Simulation summary

Within r2SCAN meta-GGA, ScPt2Cu [P4/mmm] is found to have an intraband plasma frequency of 3.32 eV, a Fermi velocity vF (rms) of 6.35 ×10⁵ m/s, a ρ0 × λ of 31.5 ×10⁻¹⁶ Ω m², a ħω_p,min of 3.11 eV, a maximum plasma frequency of 3.71 eV and a product of resistivity and electron mean free path along the most favourable axis of 23.2 ×10⁻¹⁶ Ω m².

RhPd2Pt [P63/mmc] was studied in r2SCAN meta-GGA, where its net magnetization equals 0.00 μB per atom.